First-principles data

compound & symmetry & system & method & remark & result \\
\hline
Na6Al2AsP3 & Cm & - & vdW-DF-C09 & - & volume per atom 22.5 Å³ per atom \\
Ga$_{2}$AlBP$_{4}$ & Amm2, orthorhombic & -3% uniaxial strain along [010] & r2SCAN & - & volume per atom 17.8 Å³ per atom \\
MgZn3Se2Te2 & P3m1 & at 8 GPa & r2SCAN & without LO-TO splitting & highest Γ-point phonon frequency 364 1/cm \\
BaP & P-6m2 & - & PET-OMat-S (machine-learned potential) & - & direction-averaged lattice contribution to the thermal conductivity at 300 K 2.172 W/(m K); 300 K lattice thermal conductivity (LTC) transverse to the c axis 2.320 W/(m K); c-axis phonon thermal conductivity κ$_{ph}$ at T = 300 K 1.876 W/(m K); orientation-averaged phonon thermal conductivity at 300 K for isotopically pure material 2.179 W/(m K) \\